Calculated properties

1. rhombohedral LaCsSeS [#160]: HSE06 calculated minimum direct band gap 3.35 eV, calculated band gap in the presence of spin-orbit coupling 2.91 eV, calculated spin-orbit-corrected direct band-gap energy 3.22 eV
2. triclinic Cu2FeV3P6O24 [#1]: HSE06 calculated minimum direct band gap 0.28 eV
3. trigonal Al2AgCsBr8 [#147]: HSE06 calculated minimum direct band gap 4.59 eV, calculated band gap in the presence of spin-orbit coupling 4.46 eV
4. triclinic PbAgAsO4 [#2]: HSE06 calculated minimum direct band gap 3.71 eV, calculated band gap in the presence of spin-orbit coupling 3.29 eV, calculated spin-orbit-corrected direct band-gap energy 3.56 eV
5. orthorhombic TiIBr [#31]: HSE06 calculated minimum direct band gap 2.75 eV, calculated band gap in the presence of spin-orbit coupling 2.53 eV
6. rhombohedral CuK2Cs3Sb2 [#166]: HSE06 calculated minimum direct band gap 2.15 eV, calculated band gap in the presence of spin-orbit coupling 1.71 eV, calculated spin-orbit-corrected direct band-gap energy 1.98 eV
7. orthorhombic Cr3Co2O12 [#60]: HSE06 calculated minimum direct band gap 2.33 eV
8. trigonal Np2BiRb3O9 [#164]: HSE06 calculated minimum direct band gap 2.78 eV
9. α-dinitrogen tetroxide: HSE06 calculated minimum direct band gap 4.41 eV, calculated band gap in the presence of spin-orbit coupling 4.41 eV
10. monoclinic NpIn2NaCl6 [#12]: HSE06 calculated minimum direct band gap 2.99 eV
11. C18H26CuN4O4S2 [P-1]: r2SCAN+rVV10 calculated minimum direct band gap 2.07 eV
12. CsNaLiAs [P21/m]: HSE06 calculated minimum direct band gap 1.09 eV, calculated band gap in the presence of spin-orbit coupling 1.08 eV
13. tetragonal Ho4Na5Si4O16F [#82]: HSE06 (remark: 4f levels left out) calculated minimum direct band gap 6.75 eV
14. C6H8Br2Cl4N4Pd [C2/c]: HSE06 calculated minimum direct band gap 3.37 eV, calculated band gap in the presence of spin-orbit coupling 3.24 eV
15. triclinic PuCsI6 [#2]: r2SCAN+U calculated minimum direct band gap 0.07 eV, calculated band gap in the presence of spin-orbit coupling 0.00 eV
16. monoclinic PuCe2Ca3P6 [#12]: HSE06 calculated minimum direct band gap 0.81 eV
17. CsFePO4·6H2O [P1]: HSE06 calculated minimum direct band gap 3.91 eV
18. rutile palladium dioxide: HSE06 calculated minimum direct band gap 0.52 eV
19. orthorhombic AlInO3 [#62]: HSE06 calculated minimum direct band gap 4.13 eV, calculated band gap in the presence of spin-orbit coupling 4.13 eV
20. antifluorite potassium oxide: HSE06 calculated minimum direct band gap 3.67 eV, calculated band gap in the presence of spin-orbit coupling 3.15 eV
21. KCoNpCl6 [P312]: HSE06 calculated minimum direct band gap 2.73 eV
22. Sm3TbO6 [R-3]: HSE06 (remark: 4f levels left out) calculated minimum direct band gap 5.43 eV
23. trigonal Ta2SrBa3O9 [#164]: GW (G₀W₀@r2SCAN) calculated minimum direct band gap 5.63 eV, Z(VBM) 0.76, CBM quasiparticle weight Z 0.82, calculated band gap in the presence of spin-orbit coupling 5.46 eV, calculated spin-orbit-corrected direct band-gap energy 5.54 eV
24. triclinic NiPS4 [#2]: HSE06 calculated minimum direct band gap 1.64 eV